Relaxed structures from a DFT study of these cases:
- the reaction Y(CF3COO)* + CF3COOH(g) → Y(CF3COO)2* + H* (on O) at a top Y atom (originally bonded to 5 O) on bare bixbyite Y2O3(111)
- a top Y atom (originally bonded to 5 O) carrying 1 CF3COO (the surface has 1 H on its O atoms) on bare bixbyite Y2O3(111)
- a top Y atom (originally bonded to 5 O) carrying 2 CF3COO (the surface has 2 H on its O atoms) on bare bixbyite Y2O3(111)

They can include metastable forms and reference structures, such as a clean host or a free molecule. Learned potentials proposed many of the starting structures, and made any amorphous part.

A slab (C4F6H2O76Y48), relaxed in r2SCAN+rVV10 with the first 40 atoms held:
136
Lattice="14.9658 0 0 -7.4829 12.9608 0 0 0 27.5" pbc="T T F"
O -0.028 6.558 6
O -1.793 9.699 6
O 1.81 9.658 6
O 3.585 6.307 6.317
O -3.818 6.697 6.316
O 0.222 12.912 6.317
O 9.199 3.11 6.449
O 7.665 6.412 6.45
O 10.955 0.029 6.457
O 5.573 3.434 6.451
O 2.027 3.454 6.459
O 9.457 9.473 6.458
Y -0.003 8.639 6.75
Y 7.278 2.026 6.811
Y 9.565 5.29 6.811
Y 5.596 5.64 6.811
Y -1.866 5.791 6.893
Y 3.394 8.45 6.894
Y -1.538 11.675 6.894
Y 11.103 2.109 7.04
Y 3.754 2.286 7.041
Y 1.62 5.534 7.039
Y 7.582 8.562 7.041
Y -3.504 8.785 7.039
Y 1.873 11.597 7.039
Y 0.318 2.337 7.259
Y -5.621 11.512 7.259
Y 5.294 12.068 7.259
O 1.976 0.774 7.368
O 13.301 1.325 7.368
O 7.161 10.857 7.368
O 5.379 0.816 7.641
O 11.563 4.25 7.64
O 5.496 7.889 7.642
O -0.355 4.382 7.806
O 3.86 10.463 7.805
O -3.515 11.071 7.805
O -1.696 7.598 8.076
O 1.743 7.694 8.076
O -0.058 10.624 8.076
O 7.558 2.292 8.985
O 5.667 5.275 8.975
O 9.204 5.399 8.973
O 10.998 1.904 9.213
O 3.611 2.483 9.203
O 7.825 8.571 9.202
O -4.044 8.661 9.35
O 1.98 5.126 9.372
O -5.798 11.658 9.438
O 2.055 12.136 9.367
O 5.517 12.153 9.443
O 0.264 2.101 9.459
Y 2.134 0.892 9.814
Y 5.606 1.346 9.823
Y 10.994 4.167 9.806
Y 5.848 7.442 9.806
Y 7.174 10.661 9.816
Y 13.093 1.387 9.875
Y -0.017 4.327 10.001
Y 7.473 4.308 10.042
Y -3.732 10.796 9.999
Y 3.735 10.778 10.011
Y 3.943 4.467 10.223
Y 1.819 7.249 10.215
Y 9.384 7.297 10.203
Y -2.138 7.772 10.197
Y 0.318 10.924 10.211
Y 9.12 1.19 10.258
O -0.304 6.522 10.619
O 1.99 9.443 10.631
O -1.698 9.946 10.605
O -2.022 3.503 10.698
O 5.469 9.448 10.662
O -3.457 12.951 10.666
O 7.174 0.046 10.78
O 11.344 6.162 10.805
O 3.944 6.715 10.818
O 5.692 3.276 11.022
O 7.424 6.372 11.035
O 9.298 3.387 11.068
O 7.546 10.996 11.943
O 1.747 1.112 11.984
O 13.056 0.969 12.053
O -3.983 10.549 12.229
O 3.69 11.115 12.193
O 0.311 4.237 12.252
O 9.549 0.823 12.425
O 9.592 7.85 12.369
O 3.392 4.304 12.457
O 0.286 10.732 12.612
O 1.647 7.305 12.681
O -1.983 7.868 12.679
Y -0.342 6.329 12.794
Y -1.845 10.102 12.795
Y -1.611 3.106 12.941
Y 2.21 9.567 12.871
Y -4.025 12.732 12.905
Y 7.4 0.07 13.011
Y 11.197 6.369 12.971
Y 3.822 6.53 12.983
Y 5.63 9.964 12.965
O 7.213 2.228 13.107
Y 9.011 9.924 13.139
Y 1.779 2.886 13.171
Y 7.703 6.634 13.198
Y 9.218 3.008 13.29
Y 5.435 3.453 13.268
Y 7.433 12.944 13.276
Y 3.975 12.953 13.306
O 9.395 5.22 13.511
O 5.775 5.588 13.463
O 4.048 8.575 13.521
O -2.026 12.192 13.49
O -2.067 5.149 13.568
O 7.284 8.696 13.72
O 3.76 1.919 14.034
O -0.026 2.08 14.036
O -5.718 11.919 14.014
O 11.372 2.314 14.081
O 5.713 11.878 14.052
O 2.477 11.332 14.692
H 4.065 1.69 14.921
H 11.441 2.604 14.999
F 1.099 9.15 15.216
C 1.342 11.553 15.181
O 0.715 12.618 15.23
O 8.394 3.017 15.516
O 6.142 3.181 15.518
F -0.698 10.309 15.569
C 0.629 10.307 15.792
C 7.253 2.849 15.989
F 0.831 10.209 17.095
F 6.252 1.162 17.347
C 7.168 2.145 17.369
F 8.33 1.614 17.754
F 6.789 3.03 18.312

A slab (C4F6H2O76Y48), relaxed in r2SCAN+rVV10 with the first 40 atoms held:
136
Lattice="14.9658 0 0 -7.4829 12.9608 0 0 0 27.5" pbc="T T F"
O -0.028 6.558 6
O -1.793 9.699 6
O 1.81 9.658 6
O 3.585 6.307 6.317
O -3.818 6.697 6.316
O 0.222 12.912 6.317
O 9.199 3.11 6.449
O 7.665 6.412 6.45
O 10.955 0.029 6.457
O 5.573 3.434 6.451
O 2.027 3.454 6.459
O 9.457 9.473 6.458
Y -0.003 8.639 6.75
Y 7.278 2.026 6.811
Y 9.565 5.29 6.811
Y 5.596 5.64 6.811
Y -1.866 5.791 6.893
Y 3.394 8.45 6.894
Y -1.538 11.675 6.894
Y 11.103 2.109 7.04
Y 3.754 2.286 7.041
Y 1.62 5.534 7.039
Y 7.582 8.562 7.041
Y -3.504 8.785 7.039
Y 1.873 11.597 7.039
Y 0.318 2.337 7.259
Y -5.621 11.512 7.259
Y 5.294 12.068 7.259
O 1.976 0.774 7.368
O 13.301 1.325 7.368
O 7.161 10.857 7.368
O 5.379 0.816 7.641
O 11.563 4.25 7.64
O 5.496 7.889 7.642
O -0.355 4.382 7.806
O 3.86 10.463 7.805
O -3.515 11.071 7.805
O -1.696 7.598 8.076
O 1.743 7.694 8.076
O -0.058 10.624 8.076
O 7.548 2.283 8.981
O 5.685 5.278 8.981
O 9.213 5.397 8.975
O 11.006 1.901 9.209
O 3.611 2.488 9.212
O 7.828 8.576 9.207
O 0.268 2.105 9.44
O 1.999 5.121 9.357
O -4.045 8.659 9.358
O -5.81 11.656 9.436
O 2.044 12.13 9.358
O 5.509 12.157 9.449
Y 2.132 0.884 9.816
Y 5.591 1.347 9.836
Y 13.11 1.396 9.841
Y 10.981 4.172 9.798
Y 5.87 7.434 9.828
Y 7.171 10.647 9.806
Y 0.018 4.32 9.989
Y -3.748 10.796 10.014
Y 3.734 10.789 10.019
Y 7.471 4.323 10.069
Y 9.112 1.19 10.228
Y 3.971 4.477 10.227
Y 1.817 7.238 10.191
Y 9.376 7.288 10.243
Y -2.145 7.763 10.192
Y 0.307 10.936 10.202
O -0.302 6.497 10.6
O 1.977 9.447 10.607
O -1.691 9.948 10.589
O -2.016 3.519 10.675
O 5.451 9.458 10.678
O -3.473 12.955 10.683
O 7.165 0.054 10.836
O 11.348 6.153 10.809
O 3.929 6.754 10.776
O 5.72 3.241 11.04
O 7.462 6.373 11.036
O 9.29 3.352 11.05
O 7.559 10.959 11.933
O 13.17 1.003 12.027
O 1.61 1.098 11.958
O -3.977 10.52 12.227
O 3.623 11.124 12.241
O 0.322 4.19 12.26
O 9.548 0.818 12.375
O 3.331 4.384 12.395
O 9.617 7.826 12.424
O 1.621 7.331 12.649
O 0.306 10.723 12.644
O -1.954 7.852 12.666
Y -1.589 3.163 12.843
Y -0.328 6.317 12.77
Y 2.167 9.535 12.797
Y -1.864 10.082 12.766
Y 3.834 6.544 12.949
Y 7.424 0.034 13.038
Y 11.203 6.352 12.979
Y 5.61 9.935 12.983
Y -3.972 12.804 12.971
Y 1.959 2.87 13.122
Y 7.475 12.846 13.148
O 5.733 5.601 13.177
Y 9.031 9.888 13.153
Y 11.504 0.062 13.26
Y 9.268 2.975 13.257
Y 5.41 3.386 13.307
Y 7.689 6.568 13.323
O 7.259 2.204 13.379
O 9.465 5.138 13.446
O -1.982 12.132 13.504
O -2.03 5.142 13.567
O 3.988 8.604 13.575
O 3.797 1.922 13.686
O 7.265 8.686 13.693
O 11.522 2.377 13.916
O -5.718 11.912 13.998
O 5.729 11.89 14.005
O 0.028 2.073 14.245
H 11.359 2.567 14.847
O 2.55 12.89 15.13
H -0.126 2.005 15.191
O 5.9 3.983 15.53
O 7.411 5.662 15.494
O 9.375 2.045 15.571
C 9.345 0.813 15.704
F -0.183 12.645 15.704
C 6.648 4.841 16.042
C 8.215 0.232 16.589
F 7.578 1.129 17.311
F 1.139 12.201 17.377
C 6.677 4.875 17.593
F 7.793 4.266 18.038
F 5.627 4.251 18.14
F 6.689 6.134 18.057

A slab (C4F6H2O76Y48), relaxed in r2SCAN+rVV10 with the first 40 atoms held:
136
Lattice="14.9658 0 0 -7.4829 12.9608 0 0 0 27.5" pbc="T T F"
O -0.028 6.558 6
O -1.793 9.699 6
O 1.81 9.658 6
O 3.585 6.307 6.317
O -3.818 6.697 6.316
O 0.222 12.912 6.317
O 9.199 3.11 6.449
O 7.665 6.412 6.45
O 10.955 0.029 6.457
O 5.573 3.434 6.451
O 2.027 3.454 6.459
O 9.457 9.473 6.458
Y -0.003 8.639 6.75
Y 7.278 2.026 6.811
Y 9.565 5.29 6.811
Y 5.596 5.64 6.811
Y -1.866 5.791 6.893
Y 3.394 8.45 6.894
Y -1.538 11.675 6.894
Y 11.103 2.109 7.04
Y 3.754 2.286 7.041
Y 1.62 5.534 7.039
Y 7.582 8.562 7.041
Y -3.504 8.785 7.039
Y 1.873 11.597 7.039
Y 0.318 2.337 7.259
Y -5.621 11.512 7.259
Y 5.294 12.068 7.259
O 1.976 0.774 7.368
O 13.301 1.325 7.368
O 7.161 10.857 7.368
O 5.379 0.816 7.641
O 11.563 4.25 7.64
O 5.496 7.889 7.642
O -0.355 4.382 7.806
O 3.86 10.463 7.805
O -3.515 11.071 7.805
O -1.696 7.598 8.076
O 1.743 7.694 8.076
O -0.058 10.624 8.076
O 7.558 2.28 8.991
O 5.678 5.28 8.972
O 9.204 5.393 8.971
O 11 1.896 9.216
O 3.606 2.488 9.21
O 7.828 8.57 9.197
O -4.051 8.655 9.348
O 0.261 2.108 9.447
O 1.984 5.135 9.371
O -5.806 11.66 9.434
O 2.054 12.134 9.368
O 5.525 12.16 9.445
Y 2.133 0.889 9.817
Y 5.603 1.344 9.849
Y 10.975 4.161 9.797
Y 5.852 7.442 9.804
Y 7.177 10.65 9.798
Y 13.101 1.39 9.852
Y 0.009 4.326 9.998
Y 7.466 4.3 10.049
Y -3.742 10.801 10.01
Y 3.738 10.779 10.01
Y 3.958 4.483 10.219
Y 1.822 7.266 10.218
Y 9.38 7.291 10.204
Y -2.148 7.757 10.189
Y 0.308 10.921 10.209
Y 9.109 1.172 10.279
O -0.297 6.509 10.623
O 2.006 9.457 10.637
O -1.709 9.928 10.573
O 4.012 0 10.692
O -2.027 3.513 10.696
O 5.479 9.45 10.664
O 7.174 0.033 10.807
O 11.336 6.145 10.804
O 3.941 6.748 10.802
O 5.699 3.278 11.028
O 7.428 6.372 11.027
O 9.294 3.368 11.062
O 7.574 10.968 11.929
O 1.614 1.116 11.961
O 13.132 1.001 12.059
O -3.982 10.529 12.218
O 3.723 11.142 12.183
O 0.291 4.189 12.283
O 3.345 4.394 12.4
O 9.599 7.834 12.372
O 9.573 0.797 12.457
O 0.258 10.685 12.563
O 1.619 7.353 12.709
O -1.99 7.835 12.676
Y -0.334 6.326 12.79
Y -1.869 10.066 12.759
Y -1.628 3.159 12.867
Y 2.203 9.634 12.876
Y 11.175 6.351 12.968
Y 3.829 6.556 12.977
Y 5.637 9.944 12.965
Y -3.96 12.811 12.98
O 7.221 2.16 13.14
Y 1.958 2.885 13.123
Y 9.047 9.905 13.143
Y 7.489 12.856 13.148
Y -0.071 12.951 13.075
Y 7.677 6.611 13.198
Y 11.525 0.01 13.297
Y 9.209 2.975 13.278
Y 5.427 3.373 13.308
O 5.744 5.6 13.42
O 9.375 5.199 13.499
O 4.028 8.612 13.542
O -2.001 12.1 13.545
O -2.072 5.136 13.574
O 3.797 1.937 13.709
O 7.293 8.688 13.71
O 11.424 2.353 14.023
O -5.71 11.922 13.999
O 5.772 11.88 14.021
O 0.017 2.08 14.25
O 2.468 11.373 14.635
H 11.412 2.646 14.942
H -0.124 1.992 15.197
O 0.719 12.607 15.321
C 1.844 12.116 15.446
O 6.415 3.548 15.478
O 8.613 3.027 15.551
C 7.494 3.294 16.045
F 11.203 0.352 16.148
C 2.702 12.538 16.663
F 3.267 11.5 17.271
F 9.537 0.304 17.551
C 7.443 3.408 17.592
F 7.395 4.715 17.931
F 6.353 2.819 18.098
F 8.513 2.878 18.191

A slab (C4F6H2O76Y48), relaxed in r2SCAN+rVV10 with the first 40 atoms held:
136
Lattice="14.9658 0 0 -7.4829 12.9608 0 0 0 27.5" pbc="T T F"
O -0.028 6.558 6
O -1.793 9.699 6
O 1.81 9.658 6
O 3.585 6.307 6.317
O -3.818 6.697 6.316
O 0.222 12.912 6.317
O 9.199 3.11 6.449
O 7.665 6.412 6.45
O 10.955 0.029 6.457
O 5.573 3.434 6.451
O 2.027 3.454 6.459
O 9.457 9.473 6.458
Y -0.003 8.639 6.75
Y 7.278 2.026 6.811
Y 9.565 5.29 6.811
Y 5.596 5.64 6.811
Y -1.866 5.791 6.893
Y 3.394 8.45 6.894
Y -1.538 11.675 6.894
Y 11.103 2.109 7.04
Y 3.754 2.286 7.041
Y 1.62 5.534 7.039
Y 7.582 8.562 7.041
Y -3.504 8.785 7.039
Y 1.873 11.597 7.039
Y 0.318 2.337 7.259
Y -5.621 11.512 7.259
Y 5.294 12.068 7.259
O 1.976 0.774 7.368
O 13.301 1.325 7.368
O 7.161 10.857 7.368
O 5.379 0.816 7.641
O 11.563 4.25 7.64
O 5.496 7.889 7.642
O -0.355 4.382 7.806
O 3.86 10.463 7.805
O -3.515 11.071 7.805
O -1.696 7.598 8.076
O 1.743 7.694 8.076
O -0.058 10.624 8.076
O 7.578 2.272 8.994
O 5.672 5.265 8.971
O 9.208 5.389 8.988
O 10.983 1.94 9.238
O 3.637 2.478 9.216
O 7.817 8.558 9.211
O -4.067 8.636 9.346
O 2.018 5.127 9.352
O -5.812 11.669 9.423
O 2.034 12.131 9.371
O 0.26 2.094 9.454
O 5.515 12.155 9.458
Y 2.135 0.877 9.826
Y 5.604 1.303 9.842
Y 11.018 4.209 9.838
Y 5.841 7.454 9.794
Y 13.087 1.388 9.912
Y 7.195 10.661 9.86
Y 0.019 4.317 9.985
Y 7.457 4.319 10.003
Y -3.755 10.793 9.994
Y 3.727 10.769 10.007
Y 9.115 1.15 10.221
Y 3.943 4.468 10.222
Y 1.846 7.264 10.212
Y 9.382 7.284 10.231
Y -2.124 7.761 10.177
Y 0.254 10.88 10.235
O -0.246 6.506 10.568
O 1.983 9.453 10.648
O -1.766 9.938 10.578
O -2.003 3.527 10.685
O 5.462 9.445 10.66
O -3.442 12.956 10.673
O 3.966 6.726 10.831
O 7.21 0.039 10.895
O 11.331 6.203 10.893
O 5.751 3.23 11.054
O 7.358 6.342 11.066
O 9.249 3.469 11.168
O 1.665 1.037 11.957
O 7.581 10.938 11.987
O 12.982 1.022 12.105
O 0.327 4.222 12.233
O -4.061 10.579 12.154
O 3.686 11.103 12.185
O 9.58 0.882 12.403
O 3.38 4.361 12.396
O 9.465 7.693 12.399
O -1.837 7.832 12.502
O 0.157 10.582 12.53
Y -0.274 6.299 12.742
O 1.669 7.321 12.718
Y -2.028 10.032 12.847
Y -1.547 3.156 12.926
Y 2.167 9.639 12.909
Y 5.646 9.966 12.946
Y 3.815 6.534 13
Y -3.982 12.813 12.979
Y -3.597 6.74 13.114
Y 0.029 12.768 13.131
Y 1.856 2.818 13.16
Y 9.175 2.808 13.21
Y 5.355 3.31 13.209
Y 7.561 6.725 13.207
Y 9.153 9.882 13.297
Y 7.462 12.918 13.272
Y 3.935 12.853 13.372
O 7.238 2.11 13.528
O -2.09 5.219 13.547
O 4.03 8.598 13.548
O 5.76 5.492 13.612
O -1.972 12.105 13.579
O 3.784 1.929 13.74
O 7.253 8.697 13.759
O -0.015 2.077 14.021
O 5.71 11.848 14.049
O 9.37 5.254 14.072
O -5.694 11.93 14.051
O 11.415 2.53 14.259
O -3.735 8.83 14.325
O 1.947 11.695 14.315
C 9.272 4.813 15.285
H -3.635 8.88 15.279
H 2.022 11.724 15.274
C 11.429 2 15.435
O 9.116 3.645 15.6
O 11.09 0.847 15.675
F 8.313 6.798 16.073
F 10.475 6.623 16.217
C 9.323 5.933 16.341
F 11.854 4.178 16.36
C 11.978 2.862 16.6
F 13.28 2.599 16.754
F 9.206 5.504 17.577
F 11.347 2.585 17.737

A slab (C4F6H2O76Y48), relaxed in r2SCAN+rVV10 with the first 40 atoms held:
136
Lattice="14.9658 0 0 -7.4829 12.9608 0 0 0 27.5" pbc="T T F"
O -0.028 6.558 6
O -1.793 9.699 6
O 1.81 9.658 6
O 3.585 6.307 6.317
O -3.818 6.697 6.316
O 0.222 12.912 6.317
O 9.199 3.11 6.449
O 7.665 6.412 6.45
O 10.955 0.029 6.457
O 5.573 3.434 6.451
O 2.027 3.454 6.459
O 9.457 9.473 6.458
Y -0.003 8.639 6.75
Y 7.278 2.026 6.811
Y 9.565 5.29 6.811
Y 5.596 5.64 6.811
Y -1.866 5.791 6.893
Y 3.394 8.45 6.894
Y -1.538 11.675 6.894
Y 11.103 2.109 7.04
Y 3.754 2.286 7.041
Y 1.62 5.534 7.039
Y 7.582 8.562 7.041
Y -3.504 8.785 7.039
Y 1.873 11.597 7.039
Y 0.318 2.337 7.259
Y -5.621 11.512 7.259
Y 5.294 12.068 7.259
O 1.976 0.774 7.368
O 13.301 1.325 7.368
O 7.161 10.857 7.368
O 5.379 0.816 7.641
O 11.563 4.25 7.64
O 5.496 7.889 7.642
O -0.355 4.382 7.806
O 3.86 10.463 7.805
O -3.515 11.071 7.805
O -1.696 7.598 8.076
O 1.743 7.694 8.076
O -0.058 10.624 8.076
O 7.555 2.278 8.981
O 5.671 5.267 8.974
O 9.198 5.409 8.984
O 11.012 1.904 9.211
O 3.638 2.479 9.22
O 7.815 8.568 9.201
O 2.005 5.142 9.362
O -4.078 8.657 9.361
O -5.806 11.659 9.44
O 2.046 12.13 9.358
O 5.526 12.145 9.446
O 0.278 2.105 9.454
Y 2.146 0.886 9.83
Y 5.621 1.318 9.841
Y 11.003 4.182 9.823
Y 5.827 7.445 9.785
Y 7.19 10.652 9.809
Y 13.101 1.386 9.89
Y 0.01 4.331 9.996
Y 7.491 4.311 10.027
Y -3.748 10.798 10.005
Y 3.723 10.782 9.987
Y 9.133 1.192 10.245
Y 3.947 4.474 10.219
Y 1.821 7.272 10.22
Y -2.168 7.751 10.199
Y 0.301 10.923 10.209
Y 9.367 7.297 10.251
O -0.293 6.54 10.609
O 2.003 9.459 10.642
O -1.73 9.937 10.56
O -1.997 3.509 10.67
O 5.465 9.456 10.651
O -3.43 12.943 10.685
O 11.303 6.187 10.831
O 3.945 6.743 10.825
O 7.224 0.068 10.899
O 9.28 3.34 11.033
O 7.352 6.39 11.038
O 5.756 3.237 11.057
O 1.689 1.044 11.958
O 7.569 10.881 11.979
O 13.065 0.977 12.074
O 0.361 4.25 12.236
O -3.978 10.558 12.243
O 3.712 11.11 12.176
O 9.612 0.917 12.415
O 3.393 4.375 12.39
O 9.461 7.886 12.443
O 0.237 10.644 12.487
O 1.641 7.357 12.738
O -2.014 7.862 12.684
Y -0.348 6.332 12.775
Y -1.86 10.083 12.752
Y -1.499 3.122 12.898
Y 2.182 9.644 12.908
Y 5.578 10.027 12.876
Y 3.805 6.532 12.989
Y -3.916 12.839 12.994
O 9.247 5.176 13.118
Y 11.164 6.383 13.079
Y 0.107 12.878 13.135
Y 1.892 2.839 13.152
Y 5.407 3.334 13.217
Y 7.653 6.553 13.179
Y 9.108 9.996 13.183
Y 14.943 0.009 13.273
Y 9.253 3.009 13.264
O -2.081 5.136 13.42
Y 3.916 12.897 13.368
O 7.304 2.191 13.555
O 5.737 5.528 13.568
O 4.077 8.609 13.552
O -1.902 12.131 13.569
O 3.826 1.946 13.732
O 0.037 2.071 14.034
O 7.255 8.738 14.043
O 5.717 11.85 14.035
O -5.674 11.962 14.032
O 11.591 2.363 14.207
O 1.981 11.675 14.307
H 6.91 8.713 14.942
H 2.069 11.747 15.262
C 11.538 1.898 15.407
O 10.554 6.063 15.377
O 9.698 3.968 15.51
O 10.972 0.846 15.693
C 9.772 5.178 15.784
F 7.775 6.432 15.837
F -2.119 3.781 16.083
C 12.313 2.64 16.522
C 8.638 5.735 16.686
F 13.302 1.851 16.959
F 7.905 4.812 17.285
F 11.512 2.912 17.555
F 9.054 6.613 17.591
